WMoO6 (P4/nmm); SCAN (remark: doubtful); mean electron mass 0.25 m_e
LuYSi$_{2}$O$_{7}$ (C2, No. 5), +0.8% uniaxial strain along [001]; PBEsol; mean electron mass 0.48 m_e
HfSiO$_{4}$ (R$\bar{3}$m, No. 166); LDA+U; mean electron mass 0.83 m_e
WSSe, freestanding sheet, -1% biaxial strain in its plane; GFN1-xTB (tight binding) (remark: doubtful); mean electron mass 0.75 m_e
NbNaSe$_{2}$ (P6$_{3}$/mmc, No. 194), -1.2% biaxial strain in the (0001) plane; PBEsol; mean electron mass 0.47 m_e
NbTaLi$_{2}$O$_{6}$ (C2/c, No. 15); vdW-DF (remark: doubtful); mean electron mass 3.16 m_e
wurtzite GaP (P6$_{3}$mc, No. 186), +1.6% uniaxial strain along [11-20]; PBEsol (remark: doubtful); mean electron mass 0.17 m_e; vs lab value: GaP (F-43m): electron mass = 0.25 m_e (n-type, cyclotron mass, B along [100], pulsed-field cyclotron resonance)
SnGe$_{3}$Si$_{2}$N$_{8}$ (Pm, No. 6); r2SCAN; mean electron mass 0.31 m_e